| crystal | system | method | remark | initial-state Ga 2p binding-energy shift from the perfect crystal (mean over 12 atoms 3.3 Å from the defect's centre) [eV] |
|---|---|---|---|---|
| GaN | Mo substituting for Ga, charge state +3 | r²SCAN | such values missed their lab check, which had only other elements | 1.39 |